Simulation summary

Compound; Case; Theory; Remark; Result
the gas-phase reaction LaH3 + NH3 → LaH2(NH2) + H2; -; CCSD(T)//PBE0-D3(BJ); "not checked against measurements; the reactants first form a complex; the barrier from the reactants' complex may be much higher"; activation enthalpy at 298 K (one step, from separated reactants) -59.7 kJ/mol
gas-phase reaction In(OEt)3 + H2O → In(OH)(OEt)2 + EtOH; -; PBE0-D3(BJ); "not checked against measurements; the saddle lies below the separated products; the reactants first form a complex; the barrier from the reactants' complex may be much higher"; "activation enthalpy at 298 K (one step, from separated reactants) -56.8 kJ/mol; activation entropy at 298 K and 1 bar (one step, from separated reactants) -159 J/(mol K)"
vapor-phase oxidative addition (OA) step W(CO)5 + CH3CH2I → W(C2H5)I(CO)5; -; r²SCAN-D4//ωB97X-D3(BJ); "the same calculation in ωB97M-V missed its lab check on activation energies; backside and radical paths weren't searched"; activation enthalpy at 298 K (from separated reactants, singlet path) 36.9 kJ/mol
gas-phase protolysis Mo(CH2CHCH2)Cp(CO)2 + N2H4 → Mo(CH2CHCH2)(NH2NH)(CO)2 + CpH; -; r²SCAN-D4//ωB97X-D3(BJ); "the same calculation in ωB97M-V missed its lab check on activation energies; the saddle lies below the separated products"; activation enthalpy at 298 K (from separated reactants, singlet path) 107.2 kJ/mol
gas-phase reaction HfCpCl3 + SiH(OSiH3)3 → Hf(Si(OSiH3)3)Cl3 + CpH; "second reactant: a molecular model of a hydride; surface modeled: silica"; PBE0-D3(BJ)//ωB97X-D3(BJ); "not checked against measurements; the saddle lies below the separated products; another of the model's groups binds in the highest saddle, which may lie too low"; activation enthalpy at 298 K (from separated reactants, singlet path) 217.5 kJ/mol
gas-phase reaction GaI3 + NH3 → GaI2(NH2) + HI; -; ωB97M-V; "not checked against measurements; the saddle lies below the separated products; the barrier from the reactants' complex may be much higher"; "activation enthalpy at 298 K (one step, from separated reactants) 66.4 kJ/mol; Gibbs energy of activation at 298 K and 1 bar (one step, from separated reactants) 108 kJ/mol; Gibbs energy of activation at 500 K and 1 bar (one step, from separated reactants) 136 kJ/mol; Gibbs energy of activation at 700 K and 1 bar (one step, from separated reactants) 165 kJ/mol; activation entropy at 298 K and 1 bar (one step, from separated reactants) -138 J/(mol K)"
the gas-phase reaction TeH(OMe) → Te + MeOH; -; ωB97M-V//PBE0-D3(BJ); "not checked against measurements; the products need a change of spin"; "activation enthalpy at 298 K (one step) 163.1 kJ/mol; Gibbs energy of activation at 298 K and 1 bar (one step) 165 kJ/mol; Gibbs energy of activation at 500 K and 1 bar (one step) 167 kJ/mol; Gibbs energy of activation at 700 K and 1 bar (one step) 169 kJ/mol"
gas-phase silyl group transfer between ScCl3 and Si2H6 producing Sc(SiH3)Cl2 and SiH3Cl; -; PW6B95-D3(BJ)//ωB97X-D3(BJ); "not checked against measurements; the saddle lies below the separated products"; activation enthalpy at 298 K (from separated reactants, singlet path) 84.5 kJ/mol